DFT results

Within r²SCAN+rVV10, K$_2$Tl$_2$SnCl$_6$ in C2/m, #12 is found to have a hole mass (along [101]) of 0.74 m_e, a hole mass (along b) of 4.8 m_e and a hole mass (at 2° from [10−1]) of 26 m_e.
Within r²SCAN, Sr$_2$BiGaO$_5$ in Cmc2$_1$, #36 is found to have a hole mass (along a) of 2.1 m_e, a hole mass (along c) of 4.2 m_e and a hole mass (along b) of 44 m_e.
C$_{16}$H$_{18}$RuS$_2$ in P$\bar{1}$, #2 was studied in r²SCAN+rVV10, where its hole mass (at 16° from a) equals 7.4 m_e, its hole mass (at 18° from the normal to the ac plane) equals 13 m_e and its hole mass (at 13° from c) equals 44 m_e.
ordered Mg$_{0.2}$Hg$_{0.4}$Cd$_{0.4}$Te in I$\bar{4}$m2, #119 was studied in r²SCAN+rVV10, where its hole mass (in the ab plane) equals 0.52 m_e and its hole mass (along c) equals 1.3 m_e.
Within r²SCAN+rVV10, RbMg$_4$Sb$_2$As in P4/mmm, #123 is found to have a hole mass (in the ab plane) of 0.80 m_e and a hole mass (along c) of 0.39 m_e.
Within r²SCAN+rVV10, AuAsSe in P2$_1$/c, #14 is found to have a hole mass (at 5° from [10−1]) of 0.63 m_e, a hole mass (along b) of 0.82 m_e and a hole mass (at 17° from [101]) of 1.2 m_e.
Within r²SCAN, KLi$_2$Sc$_3$S$_6$ in C2/m, #12 is found to have a hole mass (at 23° from [101]) of 0.52 m_e, a hole mass (along b) of 0.54 m_e and a hole mass (at 20° from [10−1]) of 4.4 m_e.
Within r²SCAN+rVV10, Ag$_8$GeTe$_6$ in P1, #1 is found to have a hole mass (at 4° from [101]) of 0.19 m_e, a hole mass (at 13° from [011]) of 0.47 m_e and a hole mass (at 12° from [110]) of 1.2 m_e.
AgCuSe in Cm was studied in r²SCAN, where its hole mass (along b) equals 0.34 m_e, its hole mass (at 11° from [101]) equals 2.3 m_e and its hole mass (at 23° from [10−1]) equals 3.0 m_e.
Tl3NiMn2F9 in P-3m1 was studied in r²SCAN+U, where its hole mass (in the ab plane) equals 15 m_e.
Within r²SCAN+rVV10, GdH2Cl in R-3m is found to have a hole mass (in the ab plane) of 0.24 m_e.
Within r²SCAN+U, Cr$_2$Ti$_3$Nb(PO$_4$)$_6$ in P1, #1 is found to have a hole mass (at 11° from [1−1−1]) of 29 m_e.